Calculated properties

Task: estimate the DFT-r2SCAN result for a (112)-oriented MoCoB surface (No. 62) (no spin).
Answer: surface energy per unit area 3.3 J/m²

Q: What does r2SCAN+rVV10 give for a (103)-oriented Pr₃GaTe₂ surface (No. 70)?
A: The E_vac − EF is 3.5 eV.

Q: What does r2SCAN+rVV10 with the gap of HSE06, with independent particles give for LiSr₄B₃N₆ (No. 229)?
A: The highest principal refractive index n_max (λ → ∞) is 1.98 and the WDD single-effective-oscillator energy Eo is 8.3 eV.

Q: What does DFT-HSE06 give for ErAgO2 (R-3m)?
A: The volume per atom is 16 Å^3/atom.

Task: estimate the r2SCAN+U result for double perovskite Sr₂CoTeO₆.
Answer: volume per atom 13 Å^3/atom

Q: What does DFT-r2SCAN give for a (101̄1)-oriented α-manganese arsenide surface?
A: The E_vac − EF is 4.1 eV.

Q: What does r2SCAN+U give for LiVO(PO4)·2H2O (Cmce)?
A: The calculated band gap Eg is 2.2 eV.

Task: estimate the DFT-HSE06 result for Sc₃AsTe₃ (No. 214).
Answer: volume per atom 27 Å^3/atom